DFT results

We ran SevenNet-l3i5 (machine-learned potential) on RuPb2 (I4/mcm) and found that its elastic stiffness coefficient c44 is 13.60 GPa, its maximum zone-centre phonon frequency ω_max of the modelled cell is 161.8 cm-1, its Poisson's ratio ν_H in the Hill approximation is 0.407, its longitudinal sound velocity v_l (polycrystalline) is 2.893 km s⁻¹, its aggregate shear-wave velocity V_S is 1.143 km s⁻¹ and its θ_D from elastic constants is 136.3 K.